SnF2Br2 (space group Cmmm), -2.4% biaxial strain in the (010) plane | r²SCAN+D3(BJ) | electron effective mass: 0.41 mₑ
3C-carborundum (space group No. 216), +3% axial strain in the [110] direction | GFN1-xTB (tight binding) | electron effective mass: 0.44 mₑ [measured: unstrained SiC (zincblende, F-43m): electron mass = 0.31 m_e]
In$_{2}$GaAlO$_{6}$ (space group No. 8) | GGA-PBE | electron effective mass: 0.22 mₑ
InBGaAl$_{2}$N$_{5}$ (space group No. 160) | r²SCAN | electron effective mass: 0.30 mₑ